Calculations on the (10-1) surface of Sc4SiTe3 (space group P2/c) with r2SCAN meta-GGA (remark: on (10−1), N next to Sc, H to Sc and Si) yield a kinetic barrier to dissociation of surface-bound NH3 with the r2SCAN meta-GGA of 1.14 eV, a r²SCAN barrier height Eb for dissociative chemisorption of gaseous NH3 of 0.06 eV, an energy of dissociatively adsorbed NH3 with adjacent fragments, using the r²SCAN functional of -0.58 eV and an energy of the NH3 dissociation transition state with the r2SCAN functional of 0.058 eV.

With HSE06 hybrid DFT, we obtain for Mg7CdZn56O64 (space group Cm, no. 8) a calculated band gap in the presence of spin-orbit coupling of 2.73 eV.

Calculations on V_O^× in Li4Cu3Mn3Sn2O16 (space group Cm, no. 8) (O-rich chemical potentials) with r2SCAN+U yield a formation enthalpy of 1.02 eV.

With r2SCAN meta-GGA, we obtain for SrIrGa3 (space group Cmcm) a mass density of 8.11 g/cm^3, an energy relative to the most stable decomposition products of 21 meV/atom, a cohesive energy of 4.07 eV/atom and a density of states at the Fermi level of 0.44 per eV per atom.